H-modified Si(100) (3.4 H atoms/nm² added to the clean p(2×2) buckled-dimer surface), recoil ejection of H from the surface, kick along the outward normal to the H atom, which has 1 H-Si bond to the surface and is outermost, 1.18 nm² cell at 0 K by r²SCAN -> H–Si distance (bond to the surface, before recoil) 1.49 angstrom, net atomic charge from Bader analysis of the H atom about to be kicked -0.61 e